Simulation summary

DFT-HSE06 gives a B-on-C substitution (B_C) in LaCo3CuC (P6/mmm) (1 in every 6 substituted) (remark: doubtful: it includes the strain energy of another functional's geometry) a substitution energy E_sub of -0.58 eV.

BEEF-vdW predicts that Au substituting for Rh in Mg2RhSn (P63/mmc) (1 in 8) (remark: doubtful: it includes the strain energy of another functional's geometry) has a substitution energy E_sub of 0.46 eV.

DFT (LDA) predicts that Cl substituting for F (site 2 of 6) in Ag3SbF12 (P-1) (1 in 24) (remark: doubtful: it includes the strain energy of another functional's geometry) has a substitution energy E_sub of 0.94 eV.

DFT (LDA) gives a S-on-O substitution (S_O) in Hg5O4Cl2 (Ibam) (1 in every 16 substituted) (remark: doubtful: it includes the strain energy of another functional's geometry) a substitution energy E_sub of 0.72 eV.

DFT-r2SCAN predicts that a Li-on-Cu substitution (Li_Cu) in Ti5Cu (Cmmm) (1 in every 6 substituted) has a substitution energy E_sub of 1.27 eV.

MACE-MPA-0 (machine-learned potential) gives a Cs-on-Ba substitution (Cs_Ba) in BaTeS3 (Pnma) (1 in every 8 substituted) a substitution energy E_sub of 2.41 eV.

optB88-vdW predicts that Ga substituting for Al (site 1 of 2) in Nb12MoAl3 (Pmmm) (1 in 6) (remark: doubtful: it includes the strain energy of another functional's geometry) has a substitution energy E_sub of -0.01 eV.

DFT-PBEsol gives a Fe-on-Co substitution (Fe_Co) in V2CrCo (P4/mmm) (1 in every 8 substituted) a substitution energy E_sub of -0.21 eV.